DFT results

aqueous cleavage of the Si-N bond of SiH-NH at a corner of the cage Si4(NH)6, whose other corners bear H (a cluster model of silicon nitride) by acid hydrolysis with H3O⁺, 3 further explicit waters, etchant at 1 mol/L, associative path
functional: LC-ωPBE-D3(BJ)/SMD//B3LYP-D4
remark: this method missed its lab check; a structure keeps a stray imaginary mode
Gibbs energy ΔG of the 2nd intermediate (addition complex) relative to the infinitely separated reactants at 25 °C: -31.2 kJ mol⁻¹

aqueous cleavage of the Si-Ge bond of Si(OSiH3)3-GeH3 (a cluster model of SiGe under its native oxide) by HF, 3 further explicit waters, etchant at 1 mol/L, associative path
functional: ωB97M-V/C-PCM//B3LYP-D4
remark: this method missed its lab check; a structure keeps a stray imaginary mode
relative free energy of the bond-cleaved second intermediate bearing a new group on its center (25 °C, sum of isolated reactants set to zero): 45.9 kJ mol⁻¹